Ni6Cu2SnPb11 in Pm
functional: r²SCAN
density: 11.12 g/cm³
mean distance to the nearest neighbour: 2.668 Å
lattice constant a: 7.629 Å
lattice constant b: 4.376 Å
lattice constant c: 13.12 Å
β of the conventional cell: 101.1 °

NaGaW2O8 in P-3m1
functional: HSE
density: 5.478 g/cm³
mean distance to the nearest neighbour: 1.849 Å
lattice constant a: 5.660 Å
lattice constant c: 6.428 Å
mean distance from the Ga site to its 6 nearest neighbours: 1.957 Å

Au2CuIn4 in C2/m, at 1 GPa
functional: mBEEF
density of states within about 0.2 eV of the Fermi level: 0.341 states/eV per atom

Sc2S2Se in R3m
functional: B1WC
calculated band gap: 2.14 eV

NiPdSi in P4/nmm
functional: TPSS
remark: doubtful: it includes the strain energy of another functional's geometry
energy of formation: -0.68 eV per atom

Ag3CuRu2 in Amm2, +1.5% biaxial strain in the (001) plane
functional: GGA-PBEsol
net moment: 0.00 μB per atom

ordered Mg0.125Cd0.5Zn0.375Te in P3m1
functional: MS-B86bl
hole mass (harmonic mean over directions): 0.266 m_e

CSe2 in P4_2/mnm, at 6 GPa
functional: HSE06+D3
calculated band gap: 1.62 eV

ZrTeSe4 in C2/m
functional: HSE06+D3
lattice constant a: 14.19 Å
lattice constant b: 3.838 Å
lattice constant c: 6.780 Å
density: 5.459 g/cm³
mean distance to the nearest neighbour: 2.707 Å
β of the conventional cell: 118.2 °

Bi3RuFe2O9 in C2/m
functional: r²SCAN
volume: 12.7 Å³ per atom

La2Ni2Au in Cmmm, -2.4% biaxial strain in the (001) plane, other dimensions held
functional: r²SCAN
mean distance to the nearest neighbour: 2.656 Å
shortest distance from Au to its first shell of neighbours: 2.682 Å
longest distance from Au to its first shell of neighbours: 2.682 Å

HfMn2Zn3 in P4/mmm
functional: HLE17
density of states within about 0.4 eV of the Fermi level: 0.573 states/eV per atom
largest spin moment on one atom: 3.903 μB

PtPd2Al in P4/mmm
functional: rMS-RPBEl
volume: 14.5 Å³ per atom

Sr2Ti2O5 in P4/mmm
functional: GGA-PBEsol
density of states within about 0.2 eV of the Fermi level: 0.416 states/eV per atom
shear modulus (Hill average): 80.70 GPa
Young's modulus (Hill average): 203.6 GPa
elastic constant C11: 313.6 GPa
elastic constant C12: 140.6 GPa
elastic constant C13: 72.78 GPa

Ba2InSbP in P2_1/m, at 0.5 GPa
functional: r²SCAN
volume: 35.8 Å³ per atom

B2 RhAl, +1.5% biaxial strain in the (001) plane, other dimensions held
functional: HSE
calculated band gap: 0.00 eV

YRu in Pm-3m, -1.5% uniaxial strain along [111]
functional: HSE
calculated band gap: 0.00 eV

TlAgCdS2 in P2/c
functional: PET-MAD-S 1.6 (machine-learned potential)
volume: 26.2 Å³ per atom

CeSi in Pnma, +1.6% uniaxial strain along [010], other dimensions held
functional: GGA-PBEsol
calculated band gap: 0.00 eV
experiment: unstrained CeSi (FeB type, Pnma): band gap 0 eV (a metal, no gap)

HfZrTiSe6 in Cm, -1% uniaxial strain along [100]
functional: HSE06+D3
lattice constant a: 18.93 Å
lattice constant b: 3.700 Å
lattice constant c: 6.258 Å
density: 5.995 g/cm³
mean distance to the nearest neighbour: 2.597 Å
shortest distance from Zr to its first shell of neighbours: 2.646 Å

TaIr5 in C2/m
functional: r2SCAN+rVV10
density of states within about 0.2 eV of the Fermi level: 0.803 states/eV per atom

NiWO4 in P2/c, -2% biaxial strain in the (010) plane
functional: GGA-PBEsol
net moment: 0.33 μB per atom

V2GaC MAX phase, +2% biaxial strain in the (0001) plane
functional: GGA-PBEsol
volume: 11.9 Å³ per atom

ordered HgS0.25Se0.5Te0.25 in R3m, -1.5% biaxial strain in the (10-10) plane
functional: SevenNet-0 (machine-learned potential)
energy relative to the unstrained cell: 1.956 meV/atom
mean in-plane stress, positive in tension: -0.669 GPa